First-principles data

## Ag1 Ni1 S4 (#13), neutral missing Ag atom (VAg), 24-atom cell, from the pure elements
DFT (LDA) results
remark: doubtful: it includes the strain energy of another functional's geometry
E_form: 0.83 eV